Computed values

We ran PBEsol (partly with r2SCAN force constants) + T-matrix and Boltzmann transport on the F_i defect in bixbyite indium oxide (Ia-3, No. 206) (charge -1, defect conc. 1E20 cm-3, w/o free-carrier scattering) (remark: the same calculation in r2SCAN missed its lab check on dopants that give free carriers; the defect's scattering is probably a little low) and found that its defect contribution to the mean phonon scattering rate at 0.5 THz is 0.032 ns⁻¹, its defect contribution to the mean phonon scattering rate at 1 THz is 0.43 ns⁻¹, its defect contribution to the mean phonon scattering rate at 1.5 THz is 1.8 ns⁻¹, its defect contribution to the mean phonon scattering rate at 2 THz is 5.1 ns⁻¹, its defect contribution to the mean phonon scattering rate at 3 THz is 21 ns⁻¹ and its defect contribution to the mean phonon scattering rate at 4 THz is 29 ns⁻¹.